DFT results

| Compound | Space group | System | Theory | Remark | Result |
|---|---|---|---|---|---|
| 5-coordinate surface site on α-AlF3(01-12) | - | ligand transfer F* + B(CH3)3 → CH3* + BF(CH3)2, which hands CH3 to a top Al atom (originally bonded to 5 F), simulation cell with a 1.92 nm² cross-section parallel to the surface | r2SCAN+rVV10 | - | C-Al separation at the saddle point (bond formed in the reaction) 2.03 angstrom; B-F separation at the saddle point (bond formed in the reaction) 1.60 angstrom; B-C separation at the saddle point (bond broken in the reaction) 2.06 angstrom; lower bound on the imaginary frequency of the transition state 169 cm⁻¹ |
| YCoSi2 | Cmcm | - | r2SCAN+SOC | not checked against measurements | G/A (ballistic) across (111) 0.685 ×10¹⁵ S/m²; ballistic conductance per area, mean over all planes 0.586 ×10¹⁵ S/m² |
| BN | F-43m | C on N's site next to Mg on B's site, charge -1, spin 1/2, about C3v symmetry, nucleus: N with 3 B at 1.50 Å and 1 Mg at 1.83 Å, 3.04 Å from the atom with the most spin, mean of 3 alike | r2SCAN on HSE06 geometries | - | ¹⁴N quadrupole coupling constant e²qQ/h -3.43 MHz; N↑ − N↓ in the atom's Voronoi cell 0.013 electrons |
| the transition state for diffusion of C into the TiN(100) surface | - | 1.4 C atoms/nm², between its most stable site on the surface and that up to 2.15 Å deep | rev-vdW-DF2 | - | maximum host-atom displacement 1.20 angstrom; host strain energy E_strain 3.10 eV |